First-principles data

CaGe4O9 (space group C2, No. 5) was studied in DFT (r2SCAN), where its ρ_calc equals 4.63 g/cm3, its formation energy with respect to competing phases equals 35 meV per atom and its cohesive energy equals 5.10 eV/atom. Measurements on CaGe4O9 (hexagonal) find a density of 4.61 g/cm³. K4Ta2Se9 (space group P-1) was studied in r2SCAN0, where its calculated Eg^dir equals 3.23 eV, its ρ_calc equals 4.27 g/cm3 and its formation energy with respect to competing phases equals 24 meV per atom. Within DFT (r2SCAN), TlCoRhO4 (space group P21/m) is found to have a ρ_calc of 7.49 g/cm3, a formation energy with respect to competing phases of 24 meV per atom, a cohesive energy of 4.40 eV/atom and a Fermi-level density of states of 0.14 per eV per atom. Within DFT (r2SCAN), IrV3O9 (space group P-31c, No. 163) is found to have a volume of 17.8 Å³ per atom. RhZnAl2 (space group P4/mmm, No. 123) was studied in DFT (r2SCAN), where its net magnetization equals 0.00 μB per atom. K3Sc7Zr3S15 (space group Cm) was studied in DFT (r2SCAN), where its formation energy per atom equals -2.01 eV/atom. Mo4Si7 (space group P-4c2, No. 116) was studied in DFT (r2SCAN), where its net magnetization equals 0.00 μB per atom. hexagonal InGaO3 (space group P63/mmc) was studied in hybrid DFT (HSE06), where its n-type Fermi surface complexity factor Nv*K* from HSE06 equals 1, its HSE06 electron effective mass along the lightest direction equals 0.24 mₑ, its effective mass m* of electrons along the axis of largest mass from the HSE06 hybrid functional equals 0.24 mₑ, its smallest HSE06-calculated vertical energy difference between the electron band and the next band near the CB edge equals 1.89 eV, its assured n-type complexity factor calculated with the HSE06 hybrid functional equals 1 and its assured HSE06 electron DOS effective mass equals 0.24 mₑ. Nb4MnAlSi2 (space group I4/mcm) (compare: mixture) was studied in RPBE, where its RPBE equilibrium volume equals 15.95 Å³ per atom, its RPBE formation energy equals -0.458 eV/atom and its largest atomic magnetic moment calculated with the RPBE functional equals 2.43 μB. Within r2SCAN+rVV10, a (12-1) slab of LaNbO4 (space group C2/c, No. 15) is found to have an E_surf of 1.13 J/m². Within r2SCAN+U, Mn2ScSbO6 (space group P1, No. 1) is found to have a ρ_calc of 5.07 g/cm3 and a formation energy with respect to competing phases of -17 meV per atom. MgPtMoO6 (space group P312) was studied in DFT (r2SCAN), where its modulus of rigidity (G) equals 55 GPa and its Young's modulus equals 144 GPa. TlTa6S4 (space group Pmc21) was studied in DFT (r2SCAN), where its specific surface energy of the easiest face in its most favourable termination equals 0.17 J/m². Al2Ge9 (space group Pmma, No. 51) was studied in DFT (r2SCAN), where its net magnetization equals 0.00 μB per atom. Within HSEsol, Mg5Cd24SnSe30 (space group C2) is found to have a calculated Eg^SOC of 0.90 eV, a ρ_calc of 5.28 g/cm3 and a formation energy with respect to competing phases of 24 meV per atom. CaScHf3N5 (space group P63mc, No. 186) was studied in DFT (r2SCAN), where its formation energy per atom equals -1.89 eV/atom. MnSn (space group P6/mmm, No. 191) was studied in DFT (r2SCAN), where its formation energy per atom equals -0.04 eV/atom. Ti8NiIn3B12 (space group P-3) was studied in DFT (r2SCAN), where its ρ_calc equals 5.74 g/cm3, its formation energy with respect to competing phases equals 71 meV per atom, its cohesive energy equals 5.98 eV/atom and its Fermi-level density of states equals 0.21 per eV per atom. Within hybrid DFT (HSE06), Y2CBr2 (space group P-3m1) is found to have a calculated energy gap of 1.56 eV. Within DFT (r2SCAN), a (120) slab of TiMoCo2Si2 (space group Pmn21, No. 31) is found to have a r2SCAN molecular adsorption energy of N2 of -1.11 eV. Within r2SCAN+rVV10, a (100) slab of K2(SH)(SeH) (space group Pm, No. 6) is found to have an E_surf of 0.19 J/m². BeAu2O3(OH)F (space group Cmcm, No. 63) was studied in r2SCAN+rVV10, where its formation energy per atom equals -1.17 eV/atom. A (11-20) slab of MgZnAl2O5 (space group P3m1, No. 156) was studied in DFT (r2SCAN), where its E_surf equals 2.15 J/m². A (023) slab of Pd13Si2 (space group P-1, No. 2) was studied in DFT (r2SCAN), where its work function φ equals 5.01 eV. Within DFT (r2SCAN), a (0001) slab of PbTaSbO6 (space group P312, No. 149) is found to have an E_surf of 0.35 J/m². BaSr2Be2O3TeSe (space group R3, No. 146) was studied in hybrid DFT (HSE06), where its volume equals 22.5 Å³ per atom. Within r2SCAN+D4, Ta3Se2 (space group I4/mmm) is found to have a formation energy per atom of -0.59 eV/atom. Interstitial H in Pb4Zr3TiO12 (space group I4mm) was studied in r2SCAN, against HSE06's band edges, where its donor ionization energy ΔED from the conduction band edge equals 0.30 eV, its deepest defect energy level (above the VBM or below the CBM, whichever is closer) equals 0.30 eV and its formation energy of interstitial H⁺ with the Fermi level at the valence band maximum (H2 gas reference) equals -1.67 eV. Ni3Cu2 (space group R-3m, No. 166) was studied in DFT (r2SCAN), where its modulus of rigidity (G) equals 84 GPa and its Young's modulus equals 220 GPa. CaLa2O2F4 (space group I4/mmm) was studied in r2SCAN+rVV10, where its formation energy per atom equals -4.21 eV/atom. Within DFT (r2SCAN), a (102) slab of NaMgSCl (space group Pnma, No. 62) is found to have an E_surf of 0.39 J/m². Within hybrid DFT (HSE06), fluorite-type MgF2 is found to have a calculated Eg^dir of 9.42 eV. When MgF2 (P42/mnm) is measured, the optical gap is 11.8 eV (single crystal).